## monoclinic hafnium oxide in #14, complex formed by Sr substituting for Hf and an O vacancy, charge +1, spin 1/2, on the O site with 3 Hf at a mean 2.08 Å, about C1 symmetry, nucleus: Hf with 7 O at 2.05 to 2.19 Å, 2.06 Å from the atom with the most spin
HSE06 hybrid DFT results
remark: this charge is never the stable one; the isotropic part lacks core polarization
¹⁷⁷Hf Fermi contact hyperfine interaction: -25.4 MHz
dipolar ¹⁷⁷Hf hyperfine coupling constant T (A∥ = a_iso + 2T): 0.73 MHz

## HfZrO4 (HZO) in #7, complex formed by La substituting for Zr and N substituting for O, polar orthorhombic phase, Hf and Zr in alternate (001) planes, charge +1, spin 1/2, on the O site with 2 Hf and 2 Zr at a mean 2.19 Å, about C1 symmetry, nucleus: Hf with 7 O at 1.99 to 2.45 Å and 1 N at 2.14 Å, 2.14 Å from the atom with the most spin
HSE06 hybrid DFT results
remark: the isotropic part lacks core polarization
¹⁷⁷Hf Fermi contact hyperfine interaction: -17.3 MHz
dipolar ¹⁷⁷Hf hyperfine coupling constant T (A∥ = a_iso + 2T): -0.44 MHz